DFT results

Crystal	Space group	System	Theory	Remark	ω_max(Γ) [cm⁻¹]
trigonal Al4GaInN6	P3m1, No. 156	-	MACE-MPA-0+D3(BJ) (machine-learned potential)	without LO-TO splitting	813
hexagonal Ir5Y	P6/mmm, No. 191	-	MACE-MPA-0 (machine-learned potential)	without LO-TO splitting	192
Bi2Te3	-	sheet	LDA	without LO-TO splitting	154
TaNbC2	R-3m	-3% biaxial strain in the (0001) plane	PET-MAD-S 1.6 (machine-learned potential)	without LO-TO splitting	649